DFT results

polar o-HfO₂ (011) (bulk Pmn2_1, free-standing slab, 5 cation layers), indexed on a 3.4 × 5.1 × 3.8 Å cell, with 2 × (O replaced by 2 F) on each face per 43 Å² cell, faces named by its polarization as cut by LDA on r2SCAN+rVV10 geometries (remark: not checked against measurements; the film left that phase as it relaxed, and what it became depends on the search) → excess energy per surface area (mean of both faces, relative to the crystal and free HF and H2O at 0 K) -0.325 J/m², energy relative to the bulk monoclinic (P21/c) phase and free HF and H2O at 0 K 12.7 meV per cation, vacuum level at the polarization's positive face minus that at its negative face 0.00 eV